DFT results

With r2SCAN meta-GGA, we obtain for a Zn6GeSi2Se12(100) slab in I-42m a surface energy per unit area of 0.38 J/m². Calculations on Sc3GeSe2 in Immm with r2SCAN meta-GGA yield a bulk modulus B of 84 GPa. With r2SCAN+rVV10, we obtain for Cu2CdSnSe2S2 in C2 a volume per atom of 22.5 Å³/atom. Calculations on Ga2SbP in I-42d with HSE06 hybrid DFT yield a net spin moment of 0.00 μ_B/atom.